1. freestanding HfO<sub>2</sub> membrane with (011) faces and 8 cation layers, derived from the polar oIII polymorph (Pca2_1), polar axis c, with 1 × (O²⁻ added on the positive face and O²⁻ taken off on the negative face) per 37 Å² cell: LDA on r2SCAN+rVV10 geometries (remark: not checked against measurements; includes the effect of the field from its faces' net charge; it may have no barrier to the lower form; rough, as the bare film leaves this phase; only metastable) surface charge-pair formation energy E<sub>f</sub> with respect to the clean film (per pair, negative when favoured) 1.840 eV
2. AlH(CH<sub>2</sub>CHCH<sub>2</sub>) adsorbed on the Al/Ni-terminated NiAl(110) surface: rev-vdW-DF2 minimum bond length from adsorbed-species aluminum to surface nickel 2.33 Å, d<sub>min</sub>(Al_ads-Al_surf) 2.79 Å, minimum bond length from adsorbed-species hydrogen to surface nickel 1.56 Å, longest C–C bond in the adsorbed species 1.48 Å, internal Al-C bond length of the adsorbate 1.99 Å, internal Al-H bond length of the adsorbate 1.86 Å
3. a 6-atom Mo cluster on Ta(110), lowest heaped or upright form: r2SCAN+rVV10 shortest Mo-Mo distance in the cluster 2.31 Å, shortest bond length to surface Ta 2.45 Å, q<sub>B</sub>(cluster) -1.73 e, μ<sub>spin</sub>(cluster), Hirshfeld 0.0 Bohr magnetons, cluster adhesion energy referenced to the unrelaxed gas-phase cluster in its supported shape (positive means bound) 21.03 eV
4. dissociative electron attachment to gas-phase XeF<sub>3</sub> yielding XeF<sub>2</sub>⁻ + F: ωB97M-V//ωB97X-D3(BJ) (remark: not checked against measurements) 0 K thermochemical limit for the reaction -2.46 eV
5. a-SiCN:H with 21 at.% H (modeled as Si<sub>46</sub>N<sub>32</sub>C<sub>26</sub>H<sub>28</sub>), one Cl2 molecule, most favorable site in one cell, center to nearest glass atom 1.98 Å before insertion, shortest contact after insertion 2.28 Å for Cl–H, no thermal motion: r2SCAN+rVV10 (remark: the glass is a bond-switching model; for the intact gas, which may also react with the glass) harmonic vibrational frequency of the guest's highest mode with the glass atoms frozen 290 cm-1, 2nd largest harmonic wavenumber of the guest species with the host immobilized 220 cm-1, 3rd highest harmonic eigenfrequency of the guest with the glass immobilised 180 cm-1, 4th highest harmonic frequency of the guest (host atoms fixed) 130 cm-1, 5th highest harmonic frequency of the guest (host atoms fixed) 90 cm-1, 6th highest harmonic frequency of the guest (host atoms fixed) 90 cm-1
6. SiBrN(CH<sub>3</sub>)<sub>2</sub>_ads → SiN(CH<sub>3</sub>)<sub>2</sub>_ads + Br_ads on silicon-terminated tetragonal WSi<sub>2</sub>(112): r2SCAN+rVV10//rev-vdW-DF2 (remark: the same calculation in rev-vdW-DF2 missed its lab check) activation energy (E<sub>a</sub>) relative to the adsorbed reactant state 0.33 eV
7. gaseous B(OEt)3, name: triethoxyborane (TEB): ωB97X-D3(BJ) centre-to-ligand B–O distance 1.369 Å, O–B–O angle 120 degrees
8. gas-phase reaction GaCl(NH2)2 → GaCl(NH2) + NH2: a collision-limit estimate on ωB97M-V//PBE0-D3(BJ) (remark: not checked against measurements) upper bound on log10(k∞/s⁻¹) at 200 °C -22.2, upper bound on log10(k∞/s⁻¹) at 300 °C -15.1, upper bound on log10(k∞/s⁻¹) at 400 °C -10.2